Within SevenNet-l3i5 (machine-learned potential), Sn₅Ge₄Pb in R3m is found to have a shear modulus (Hill average) of 9.64 GPa, a Young's modulus (Hill average) of 26.94 GPa, an elastic constant C11 of 55.87 GPa, an elastic constant C12 of 35.06 GPa, an elastic constant C13 of 36.37 GPa and an elastic constant C33 of 64.89 GPa.

ordered In₀.₅Ga₀.₅Sb in P3m1 was studied in PBE+D3(BJ) (remark: doubtful), where its shear modulus (Hill average) equals 21.70 GPa, its Young's modulus (Hill average) equals 55.92 GPa, its elastic constant C11 equals 73.30 GPa, its elastic constant C12 equals 32.88 GPa, its elastic constant C13 equals 22.65 GPa and its elastic constant C33 equals 93.67 GPa.

FeMo in Pm3̄m was studied in MACE-MPA-0 (machine-learned potential), where its shear modulus (Hill average) equals 35.21 GPa, its Young's modulus (Hill average) equals 99.63 GPa, its elastic constant C11 equals 201.9 GPa, its elastic constant C12 equals 191.8 GPa, its elastic constant C44 equals 94.33 GPa and its Poisson's ratio (Hill average) equals 0.415.

CdBe₃Se₂Te₂ in Pm was studied in PET-OMAD-S (machine-learned potential), where its shear modulus (Hill average) equals 29.20 GPa and its Young's modulus (Hill average) equals 75.30 GPa.

Na₆CdI₈ in Fm3̄m was studied in DFT (PBEsol), where its shear modulus (Hill average) equals 7.97 GPa, its Young's modulus (Hill average) equals 20.16 GPa, its elastic constant C11 equals 29.28 GPa, its elastic constant C12 equals 6.72 GPa and its elastic constant C44 equals 6.30 GPa.

Within MACE-MPA-0+D3(BJ) (machine-learned potential), Al3GaSe6 in R3 is found to have a shear modulus (Hill average) of 30.17 GPa, a Young's modulus (Hill average) of 80.04 GPa, an elastic constant C11 of 126.8 GPa, an elastic constant C12 of 62.34 GPa, an elastic constant C13 of 45.84 GPa and an elastic constant C33 of 131.0 GPa.

RhCo₂Ni in P3m1 was studied in MACE-MPA-0 (machine-learned potential), where its shear modulus (Hill average) equals 97.84 GPa, its Young's modulus (Hill average) equals 254.5 GPa, its elastic constant C11 equals 369.8 GPa, its elastic constant C12 equals 161.3 GPa, its elastic constant C13 equals 117.8 GPa and its elastic constant C33 equals 381.4 GPa.

Within PBE+D3(BJ), β-GaSe in P63/mmc is found to have a shear modulus (Hill average) of 18.90 GPa, a Young's modulus (Hill average) of 47.26 GPa, an elastic constant C11 of 92.33 GPa, an elastic constant C12 of 24.66 GPa and an elastic constant C13 of 10.48 GPa.